{"compound": "lanthanum aluminum oxide La₃AlO₆", "space_group": "Amm2", "method": "PBE", "remark": "doubtful", "electron band mass [m_0]": 0.79}
{"compound": "cubic cesium lead tribromide", "system": "+0.8% uniaxial deformation along [111]", "method": "PW91", "electron band mass [m_0]": 0.22}
{"compound": "magnesium zinc chloride MgZnCl₄", "space_group": "P-4m2", "system": "-2% uniaxial deformation along [110]", "method": "r2SCAN+D3(BJ)", "electron band mass [m_0]": 0.45}
{"compound": "rutile GeO2", "space_group": "P42/mnm", "system": "at 8 GPa", "method": "PBEsol+D3(BJ)", "electron band mass [m_0]": 0.24}